{"formula": "wolframite indium tantalate", "sg": "P2/c", "case": "temperature: 300, bands: hse06, carriers: holes, doping: 19", "xc": "strained cells' levels (r²SCAN, without spin-orbit coupling)", "deformation potential E_def of the valence band [eV]": 1.9}
{"formula": "lithium hexachloroniobate (LiNbCl6)", "sg": "R-3", "case": "temperature: 900, bands: hse06, carriers: holes, doping: 19", "xc": "strained cells' levels (r²SCAN, without spin-orbit coupling)", "deformation potential E_def of the valence band [eV]": 0.7}